First-principles data

r²SCAN gives VScC (C2/m) a bulk modulus of 105 GPa.
r²SCAN predicts that Ba3Si4Te (Pnma) has a bulk modulus of 30 GPa.
r²SCAN0 predicts that SnCa8Ba7O16 (Pmn2_1) has a volume of 17.5 Å³/atom.
r²SCAN+rVV10 gives CaK2Br4 (Pbam) a depth of the self-trapped hole's level of 2.23 eV, a hole self-trapping energy of 0.70 eV and a hole hopping barrier of 0.34 eV.